## monoclinic WP₂, neutral Wᵢ center, 36-atom cell
HISS results
mean density of states in a window of roughly ±0.4 eV centred on E_F: 0.262 states/eV per atom

## Pt2CuAl in I4/mmm
AM05 results
mean density of states in a window of roughly ±0.4 eV centred on E_F: 0.255 states/eV per atom

## Ca₃Ni₇Si₂ in R3̄m
PBEsol results
mean density of states in a window of roughly ±0.4 eV centred on E_F: 0.573 states/eV per atom
isotropic shear modulus μ (Hill approximation): 54.47 GPa
isotropic Young's modulus in the Voigt–Reuss–Hill (VRH) scheme: 140.7 GPa
second-order elastic constant C11: 178.3 GPa
second-order elastic constant C12: 67.49 GPa
second-order elastic constant C13: 77.59 GPa

## L12 PdCu₃ in Pm3̄m, Re_Pd center, 1 in 8
HISS results
mean density of states in a window of roughly ±0.4 eV centred on E_F: 0.292 states/eV per atom

## Y₂Pt in Pnma
LDA results
mean density of states in a window of roughly ±0.4 eV centred on E_F: 0.944 states/eV per atom

## Co₇Al₁₁Ge in P1, close pair
LDA results
mean density of states in a window of roughly ±0.4 eV centred on E_F: 0.540 states/eV per atom

## Ba₃CaNi in R3̄m, Al_Ni center, 1 in 7
PBEsol results
mean density of states in a window of roughly ±0.4 eV centred on E_F: 1.042 states/eV per atom

## 4H hexagonal Ag, Sb_Ag center (site 1 of 2), 1 in 36
r²SCAN+SOC results
mean density of states in a window of roughly ±0.4 eV centred on E_F: 0.274 states/eV per atom

## W₄Mo₃C₇ in P6̄m2, Hf_W center (site 2 of 2), 25% Hf
OFR2 results
mean density of states in a window of roughly ±0.4 eV centred on E_F: 0.328 states/eV per atom

## Pd₉Al₂Bi in P4/mmm, Sn_Bi center, 1 in 4
r²SCAN+SOC results
mean density of states in a window of roughly ±0.4 eV centred on E_F: 0.506 states/eV per atom

## Ti4WIn3 in P4/mmm, neutral W-on-In antisite (13-fold site), 32-atom cell
HSE06 results
mean density of states in a window of roughly ±0.4 eV centred on E_F: 0.507 states/eV per atom

## WPd₁₂In₃ in P4/mmm, neutral V_Pd center (site 5 of 5), 32-atom cell
optB86b-vdW results
mean density of states in a window of roughly ±0.4 eV centred on E_F: 0.528 states/eV per atom